DFT results

We ran r2SCAN+rVV10//rev-vdW-DF2 on the AlH(CH3)2Cl + Rh(CO)2 → Al(CH3)2Cl + RhH(CO)2 reaction with all species adsorbed on Al/Rh-terminated RhAl(110) (remark: the same calculation in rev-vdW-DF2 missed its lab check; a bond is so stretched that an adsorbate may be little more than its pieces; the saddle has no imaginary mode on a rigid slab; the barrier may be far too high, as the path may not begin at the reactant's lowest pose) and found that its Ea relative to separately adsorbed reactants is 1.05 eV.
We ran LAK ΔSCF on r2SCAN geometries on an O atom (of a hydroxyl; neighbours In at 2.22 Å (which has 5 O), In at 2.27 Å (5 O), In at 2.33 Å (5 O); H at 0.980 Å; 0.98 Å from the defect) at an O vacancy holding two H (charge +2; as one H on metal and a hydroxyl; the missing O was bonded to 2 In, 1 Ga and 1 Zn; nearest metals Ga at 1.9 Å, In at 2.2 Å, In at 2.6 Å, Zn at 2.6 Å and Zn at 3.5 Å) in low-density amorphous InGaZnO4 (4.75 g/cm³) (remark: a learned potential made the glass; without the cell's charged background, about 0.2 eV higher per unit of positive charge) and found that its O 1s core-level binding energy shift relative to the O average in the defect-free film is 2.05 eV.
We ran r2SCAN+rVV10 on the reaction OH* + PhCOOH → C7H5O2* + H2O (PhCOOH = benzoic acid) on amorphous SiO2 surface bearing 4.1 OH groups per nm² (1.45 nm² cell) (remark: not checked against measurements; one patch of a glass that a learned potential made; the slab has a lower form) and found that its E(adsorbed products) − E(separated reactants) is -0.87 eV, its reaction energy from the separated reactants to the separated products is -0.18 eV and its desorption energy of the gaseous by-product is 0.69 eV.
We ran r²SCAN on an In atom (bonded to 5 O; 3.56 Å from the defect) at interstitial H (charge -1; as H on metal; nearest metals Zn at 1.6 Å, Ga at 1.8 Å, In at 3.1 Å, Ga at 3.2 Å and Ga at 3.2 Å) in a-In–Ga–Zn–O with cation ratio In:Ga:Zn = 1:2:1 (remark: such values missed their lab check, which had only other elements; a learned potential made the glass; usually not the lowest form at this charge; the sign means little, as η is near 1) and found that its ¹¹⁵In quadrupole coupling C_Q (eQV_zz/h) is 241 MHz and its η (EFG) is 0.92.
We ran r²SCAN on an In atom (neighbours O at 2.05, 2.09, 2.09 and 2.11 Å; nearest metal Zn at 3.14 Å; 2.36 Å from the defect) at an O vacancy (charge +2; the missing O was bonded to 2 In and 2 Zn; nearest metals Zn at 2.1 Å, In at 2.4 Å, In at 2.5 Å, Zn at 2.5 Å and In at 3.2 Å) in a-In–Ga–Zn–O with cation ratio In:Ga:Zn = 3:1:2 (remark: not checked against measurements; a learned potential made the glass; without the cell's charged background, about 0.2 eV higher per unit of positive charge; with the core hole its sign may differ) and found that its In 1s binding energy shift in the initial-state approximation, relative to the In mean in the pristine film is 0.64 eV and its ΔEB(In 1s, initial state) with respect to the same site in the defect-free cell is 0.63 eV.
We ran rev-vdW-DF2 on C-for-S substitution in a freestanding 1T-phase HfS2 monolayer (remark: the same atoms are lower as another defect; such values missed their lab check) and found that its donor level (+1/0) above Ev is 0.21 eV, its donor ionization energy (+1/0) is 1.02 eV, its absolute (+1/0) transition level (vacuum level = 0) is -6.31 eV, its transition level (0/−2) above Ev is 0.71 eV, its transition level (0/−2) below Ec is 0.51 eV and its absolute (0/-2) transition level (vacuum level = 0) is -5.81 eV.
We ran HSE on Zn on Cu's site in Cu2O [Pn-3m] (with the pure elements as reservoirs) (remark: not checked against measurements) and found that its energy of defect formation with the Fermi level at the gap centre is 0.31 eV, its equilibrium charge state for a mid-gap Fermi level is 1 e, its formation energy (charge +1, Fermi level at VBM) is -0.70 eV, its formation energy (charge 0, Fermi level at VBM) is 0.67 eV and its formation energy (charge -1, Fermi level at VBM) is 2.59 eV.
We ran transition-state theory on r2SCAN+rVV10 on the reaction Cl* + H* → HCl(g) (recombinative desorption) at neighbouring atoms of two dimers in one row (Si-Cl and Si-H) on otherwise clean Si0.5Ge0.5(001)-2×1, strained to the lattice of Si (−2.0%) (2.36 nm² cell) (remark: this method missed its lab check on barriers; one random arrangement of the alloy; the products lie above the transition state; the saddle may be that of another motion) and found that its log10[k(400 °C)/s⁻¹] is -2.9, its log10[k(600 °C)/s⁻¹] is 1.1, its log10[k(800 °C)/s⁻¹] is 3.6 and its log10[k(1000 °C)/s⁻¹] is 5.3.
We ran r²SCAN on RuAl (ruthenium monoaluminide) [Pm-3m, cubic] (in compression along [100], other stresses relaxed) and found that its length of the most stretched Ru–Ru bond at 0% compressive strain is 2.981 angstrom, its length of the most stretched Ru–Ru bond at 0.8% compressive strain is 2.989 angstrom, its length of the most stretched Ru–Ru bond at 2% compressive strain is 3.000 angstrom, its length of the most stretched Ru–Ru bond at 4% compressive strain is 3.021 angstrom, its length of the most stretched Ru–Ru bond at 6% compressive strain is 3.041 angstrom and its length of the most stretched Ru–Ru bond at 8% compressive strain is 3.061 angstrom.
When the gas-phase dissociative ionization e⁻ + MoCp(allyl)(CO)2 → MoCp(CO)2⁺ + allyl + 2 e⁻ is calculated with ωB97M-V//ωB97X-D3(BJ) (remark: not checked against measurements; a ground state's spin is unsure), the thermodynamic energy threshold E_thr at 0 K is 10.15 eV.
We ran B2GP-PLYP-D3(BJ)//ωB97X-D3(BJ) on the gas-phase dissociative electron attachment e⁻ + GeMeF2 → GeF2 + CH3⁻ (remark: not checked against measurements) and found that its thermodynamic energy threshold E_thr at 0 K is 1.03 eV.
We ran LAK on r2SCAN geometries on an In atom (with a share of the trapped electrons; neighbours O at 2.07, 2.17 and 2.18 Å; nearest metal In at 2.97 Å; 4.15 Å from the defect) at interstitial H (charge -1; as a hydroxyl; nearest metals Zn at 2.4 Å, Zn at 2.5 Å, In at 2.6 Å, In at 2.8 Å and In at 3.0 Å) in amorphous In-Ga-Zn oxide (In:Ga:Zn = 2:1:1) (remark: such values missed their lab check, which had only other elements; a learned potential made the glass; metals trap two of the electrons, and in HSE06 such forms are almost never as stable as charge +1) and found that its ¹¹⁵In quadrupole coupling C_Q (eQV_zz/h) is 298 MHz and its η (EFG) is 0.89.
We ran a collision-limit estimate on r2SCAN-D4//PBE0-D3(BJ) on the gas-phase reaction Si(CF3)(NMe2)3 → Si(CF3)(NMe2)2 + NMe2 (remark: not checked against measurements) and found that its log10 of the upper-bound first-order rate constant (s⁻¹) in the high-pressure limit at 200 °C is -21.0, its log10 of the upper-bound first-order rate constant (s⁻¹) in the high-pressure limit at 300 °C is -13.8 and its log10 of the upper-bound first-order rate constant (s⁻¹) in the high-pressure limit at 400 °C is -8.8.
We ran r2SCAN with HSE06 band edges on Si-site I in B20 ruthenium monosilicide (remark: an unsure finite-size correction; such peaks were too low in GaN; this method missed its lab check on levels) and found that its emission peak energy for radiative electron capture in charge state +3 is 0.37 eV.
We ran r2SCAN+rVV10 with HSE06 band edges on Ga-site As in zinc-blende gallium(III) antimonide (in the growth that favours it most, with chemical potentials relative to the elements of -0.46 eV for As and -0.42 eV for Ga) (remark: an unsure finite-size correction; not checked against measurements) and found that its formation energy (charge +2, Fermi level at VBM) is 1.36 eV, its formation energy (charge +1, Fermi level at VBM) is 1.42 eV, its formation energy (charge 0, Fermi level at VBM) is 1.85 eV and its energy of defect formation with the Fermi level at the gap centre is 1.85 eV.
We ran r2SCAN+rVV10 on a surface Ru atom (bonded to 9 Ru, and to Cl of the adsorbate; level with the adsorbate-free surface's top heavy atom; one of 3 alike) beside reacted AlCl3 (split into AlCl2 (on Ru) and Cl (on Ru)) on adsorbate-free Ru (0001) facet (coverage 0.99 per nm²) (remark: other products may be lower) and found that its shortest Ru–Ru bond is 2.59 angstrom, its maximum Ru–Ru bond length is 2.74 angstrom and its Ru(surface)-Cl(adsorbate) bond distance is 2.47 angstrom.
We ran optB88-vdW//rev-vdW-DF2 on CpH adsorbed on Si-terminated ZrSi2(021) (axes c < a < b) (remark: the same calculation in rev-vdW-DF2 missed its lab check on binding energies) and found that its harmonic Gibbs free energy of adsorption at 10 Pa and 200 °C is -0.07 eV, its harmonic Gibbs free energy of adsorption at 10 Pa and 300 °C is 0.21 eV and its harmonic Gibbs free energy of adsorption at 10 Pa and 400 °C is 0.49 eV.
When a free pair of neutral potassium and copper atoms (lowest electronic state found, relative to the separate atoms) is calculated with scalar-relativistic PBE0 (remark: not checked against measurements), the E_int at R = 1.8 Å is 1.712 eV, the E_int at R = 2 Å is 0.205 eV and the E_int at R = 2.2 Å is -0.632 eV.
When N at the Σ5 (001) twist grain boundary in bcc Mo (1.01 solute atoms per nm²) is calculated with GGA-PBEsol (remark: the same calculation in r2SCAN missed its lab check), the segregation energy at the most stable site, relative to the most stable site in bulk Mo (negative = bound) is -2.60 eV.
We ran r²SCAN on O diffusing interstitially in CoAl (cobalt monoaluminide) [Pm-3m, cubic] (at the highest saddle for diffusion in three dimensions, O next to 2 Al and 4 Co) (remark: run without spin, though r2SCAN would give the crystal moments) and found that its closest O-Al contact is 1.73 angstrom, its closest O-Co contact is 2.01 angstrom, its O offset from the nearest ideal Al position is 1.41 angstrom and its jump length λ of the oxygen atom is 1.99 angstrom.
We ran ωB97X-D3(BJ) on gaseous GeOBr2⁻ (doublet, anion of: dibromooxogermanium) and found that its zero point energy (ZPE) is 0.110 eV.
When Al-site Hf in alpha-aluminium oxide [R-3c, rhombohedral] (net spin 0 μB at charge +1 and 1 μB at charge 0) is calculated with r²SCAN, the ΔQ (+1/0) is 1.28 amu^½ Å and the ΔR_max between charge states +1 and 0 is 0.09 angstrom.
When an F atom (bonded to Si of the surface) of reacted BF3 (split into CH3BF2 (with CH3 from the slab, with no bond to the surface) and F (on Si)) on Si(111)–CH3 (one Si–CH3 bond on each surface Si) (coverage 0.87 per nm²) is calculated with HSE06 ΔSCF on r2SCAN+rVV10 geometries (remark: not checked against measurements; other products may be lower), the F 1s XPS chemical shift referenced to the F atom bonded to B in the free BF3 molecule is -5.27 eV.
We ran r²SCAN on tetragonal (P42/nmc) HfO2 with Y on 3.12% of the cation sites and Ta on 3.12% of the cation sites (stress-free, one quasi-random Hf30YTaO64 cell) (remark: the same calculation in r2SCAN+rVV10 missed its lab check; the tetragonal cell is distorted, and is tetragonal only on average; the cell is held, and may deform if free) and found that its mean static dielectric constant at fixed strain is 59.2, its lowest principal clamped static permittivity ε^S is 18.5, its intermediate principal clamped static permittivity ε^S is 62.5 and its maximum principal value of the clamped static dielectric tensor (constant strain) is 96.7.